1. Tl3AlF6 in R-3: hybrid DFT (HSE06) calculated least direct gap 5.23 eV
2. As3NaO9Sr in P-1, triclinic: hybrid DFT (HSE06) calculated least direct gap 5.23 eV